The W_Zr defect in monoclinic ZrO2 (charge 0, spin 1, about C1 symmetry, nucleus: O with 1 W at 2.02 Å and 2 Zr at 2.07 to 2.18 Å, 2.02 Å from the atom with the most spin) was studied in PBEsol on HSE06 geometries, where its isotropic part of the ¹⁷O hyperfine tensor equals 0.67 MHz, its uniaxial hyperfine constant b of the oxygen-17 nucleus (A∥ = a + 2b) equals -1.97 MHz, its CQ(¹⁷O) equals -1.97 MHz and its net spin within the atom's Voronoi cell equals 0.058 electrons.
C on O's site next to Zr on Hf's site in monoclinic HfO2 (P21/c) (charge +1, spin 1/2, on the O site with 3 Hf at a mean 2.08 Å, about C1 symmetry, nucleus: O with 1 C at 1.45 Å, 2 Hf at 2.21 Å and 1 Zr at 2.22 Å, 1.45 Å from the atom with the most spin) was studied in DD-PBE0 on HSE06 geometries, where its isotropic part of the ¹⁷O hyperfine tensor equals -10.7 MHz, its uniaxial hyperfine constant b of the oxygen-17 nucleus (A∥ = a + 2b) equals -12.1 MHz, its CQ(¹⁷O) equals -7.20 MHz and its net spin within the atom's Voronoi cell equals 0.074 electrons.
Within PBEsol on HSE06 geometries, Al_Si-Na_i in quartz (SiO2) (P3221, No. 154) (charge +1, spin 1/2, about C1 symmetry, nucleus: O with 2 Si at 1.60 to 1.63 Å, 2.57 Å from the atom with the most spin) (remark: HSE06, which gave the structure, may spread the hole too far) is found to have an isotropic part of the ¹⁷O hyperfine tensor of -6.58 MHz, a uniaxial hyperfine constant b of the oxygen-17 nucleus (A∥ = a + 2b) of -13.4 MHz, a CQ(¹⁷O) of -4.55 MHz and a net spin within the atom's Voronoi cell of 0.082 electrons.
Within DD-PBE0 on HSE06 geometries, W on Hf's site next to a vacancy of O in HfZrO4 (Pc) (polar orthorhombic phase, Hf and Zr in alternate (001) planes, charge +3, spin 1/2, on the O site with 2 Hf and 2 Zr at a mean 2.19 Å, about C1 symmetry, nucleus: O with 1 W at 1.95 Å, 2 Zr at 2.12 to 2.32 Å and 1 Hf at 2.64 Å, 1.95 Å from the atom with the most spin) is found to have an isotropic part of the ¹⁷O hyperfine tensor of 0.73 MHz, a uniaxial hyperfine constant b of the oxygen-17 nucleus (A∥ = a + 2b) of -7.68 MHz, a CQ(¹⁷O) of 2.13 MHz and a net spin within the atom's Voronoi cell of 0.055 electrons.
Ca_Al-V_O in α-Al2O3 (charge +2, spin 1/2, about C1 symmetry, nucleus: O with 3 Al at 1.89 to 2.02 Å and 1 Ca at 2.78 Å, with the most spin) was studied in HSE06, where its isotropic part of the ¹⁷O hyperfine tensor equals -51.5 MHz, its uniaxial hyperfine constant b of the oxygen-17 nucleus (A∥ = a + 2b) equals -121 MHz, its CQ(¹⁷O) equals -13.1 MHz, its asymmetry of the EFG tensor equals 0.18, its net spin within the atom's Voronoi cell equals 0.787 electrons and its s-projected spin magnetization within the atom's PAW sphere equals 0.012 electrons.
Within r2SCAN on HSE06 geometries, Al on Si's site next to N on O's site in HfSiO4 (I41/amd) (charge +3, spin 1/2, about C1 symmetry, nucleus: O with 1 Si at 1.63 Å and 2 Hf at 2.14 to 2.22 Å, 3.14 Å from the atom with the most spin) (remark: in a test radical the isotropic part was over 25% off the all-electron value) is found to have an isotropic part of the ¹⁷O hyperfine tensor of -1.84 MHz and a uniaxial hyperfine constant b of the oxygen-17 nucleus (A∥ = a + 2b) of -1.17 MHz.